DFT results

Task: estimate the r2SCAN result for monoclinic Lu2MoO6 (space group C2/c).
Answer: r2SCAN phonon thermal conductivity in the a direction at room temperature from Boltzmann transport theory 2.42 W/(m·K), b-axis κl at room temperature obtained by solving the BTE with the r²SCAN functional 2.21 W/(m·K), c-axis lattice thermal conductivity at room temperature from the Boltzmann transport equation with r2SCAN 3.03 W/(m·K), phonon MFP at 50% of cumulative κL at room temperature from the Boltzmann transport equation with r2SCAN 18.5 nm, direction-averaged phonon thermal conductivity of the isotopically pure crystal at room temperature from the Boltzmann transport equation with r2SCAN 2.60 W/(m·K) and four-phonon scattering fraction for heat-carrying modes at room temperature from the Boltzmann transport equation with r2SCAN 6.2 %

Q: What does r2SCAN give for LaPdBi (space group F-43m)?
A: The r2SCAN phonon thermal conductivity in the a direction at room temperature from Boltzmann transport theory is 2.66 W/(m·K), the b-axis κl at room temperature obtained by solving the BTE with the r²SCAN functional is 2.66 W/(m·K), the c-axis lattice thermal conductivity at room temperature from the Boltzmann transport equation with r2SCAN is 2.66 W/(m·K), the phonon MFP at 50% of cumulative κL at room temperature from the Boltzmann transport equation with r2SCAN is 17.0 nm, the direction-averaged phonon thermal conductivity of the isotopically pure crystal at room temperature from the Boltzmann transport equation with r2SCAN is 2.69 W/(m·K) and the r2SCAN four-phonon scattering fraction for heat-carrying modes at room temperature is 16.68 %.

Q: What does r2SCAN give for monoclinic Cu2ZnSiTeS3 (space group Cm)?
A: The r2SCAN phonon thermal conductivity in the a direction at room temperature from Boltzmann transport theory is 6.54 W/(m·K), the b-axis κl at room temperature obtained by solving the BTE with the r²SCAN functional is 5.10 W/(m·K), the c-axis lattice thermal conductivity at room temperature from the Boltzmann transport equation with r2SCAN is 5.87 W/(m·K), the phonon MFP at 50% of cumulative κL at room temperature from the Boltzmann transport equation with r2SCAN is 138.2 nm, the direction-averaged phonon thermal conductivity of the isotopically pure crystal at room temperature from the Boltzmann transport equation with r2SCAN is 5.77 W/(m·K) and the r2SCAN four-phonon scattering fraction for heat-carrying modes at room temperature is 12.2 %.

Task: estimate the r2SCAN result for trigonal MgZn4S5 (space group P3m1).
Answer: r2SCAN phonon thermal conductivity in the a direction at room temperature from Boltzmann transport theory 22.89 W/(m·K), b-axis κl at room temperature obtained by solving the BTE with the r²SCAN functional 22.89 W/(m·K), c-axis lattice thermal conductivity at room temperature from the Boltzmann transport equation with r2SCAN 13.04 W/(m·K), phonon MFP at 50% of cumulative κL at room temperature from the Boltzmann transport equation with r2SCAN 246.3 nm, direction-averaged phonon thermal conductivity of the isotopically pure crystal at room temperature from the Boltzmann transport equation with r2SCAN 20.58 W/(m·K) and four-phonon scattering fraction for heat-carrying modes at room temperature from the Boltzmann transport equation with r2SCAN 11.8 %

Q: What does r2SCAN give for trigonal Mg4CdTe5 (space group P3m1)?
A: The r2SCAN phonon thermal conductivity in the a direction at room temperature from Boltzmann transport theory is 7.73 W/(m·K), the b-axis κl at room temperature obtained by solving the BTE with the r²SCAN functional is 7.73 W/(m·K), the c-axis lattice thermal conductivity at room temperature from the Boltzmann transport equation with r2SCAN is 4.41 W/(m·K), the phonon MFP at 50% of cumulative κL at room temperature from the Boltzmann transport equation with r2SCAN is 78.7 nm, the direction-averaged phonon thermal conductivity of the isotopically pure crystal at room temperature from the Boltzmann transport equation with r2SCAN is 6.89 W/(m·K) and the four-phonon scattering fraction for heat-carrying modes at room temperature from the Boltzmann transport equation with r2SCAN is 18.3 %.

Q: What does r2SCAN+rVV10 give for tetragonal CaCd3Se4 (space group I-42m)?
A: The r2SCAN phonon thermal conductivity in the a direction at room temperature from Boltzmann transport theory is 1.97 W/(m·K), the b-axis κl at room temperature obtained by solving the BTE with the r²SCAN functional is 1.97 W/(m·K), the c-axis lattice thermal conductivity at room temperature from the Boltzmann transport equation with r2SCAN is 1.88 W/(m·K), the phonon MFP at 50% of cumulative κL at room temperature from the Boltzmann transport equation with r2SCAN is 31.3 nm, the direction-averaged phonon thermal conductivity of the isotopically pure crystal at room temperature from the Boltzmann transport equation with r2SCAN is 1.95 W/(m·K) and the four-phonon scattering fraction for heat-carrying modes at room temperature from the Boltzmann transport equation with r2SCAN is 25.2 %.

Q: What does r2SCAN give for hexagonal SrZnOSe (space group P6_3mc)?
A: The r2SCAN phonon thermal conductivity in the a direction at room temperature from Boltzmann transport theory is 5.68 W/(m·K), the b-axis κl at room temperature obtained by solving the BTE with the r²SCAN functional is 5.68 W/(m·K), the c-axis lattice thermal conductivity at room temperature from the Boltzmann transport equation with r2SCAN is 3.22 W/(m·K), the phonon MFP at 50% of cumulative κL at room temperature from the Boltzmann transport equation with r2SCAN is 19.2 nm, the direction-averaged phonon thermal conductivity of the isotopically pure crystal at room temperature from the Boltzmann transport equation with r2SCAN is 4.95 W/(m·K) and the four-phonon scattering fraction for heat-carrying modes at room temperature from the Boltzmann transport equation with r2SCAN is 11.0 %.

Task: estimate the r2SCAN result for tetragonal La2SnO (space group P4/nmm) (remark: without scattering by electrons; metallic, and in good metals electrons carry most of the heat; the lattice part leaves out scattering by electrons, so may be too high).
Answer: r2SCAN phonon thermal conductivity in the a direction at room temperature from Boltzmann transport theory 8.07 W/(m·K), b-axis κl at room temperature obtained by solving the BTE with the r²SCAN functional 8.07 W/(m·K), c-axis lattice thermal conductivity at room temperature from the Boltzmann transport equation with r2SCAN 3.27 W/(m·K), direction-averaged phonon thermal conductivity of the isotopically pure crystal at room temperature from the Boltzmann transport equation with r2SCAN 6.58 W/(m·K) and lattice thermal conductivity along the most conductive direction at room temperature (BTE, r2SCAN) 8.07 W/(m·K)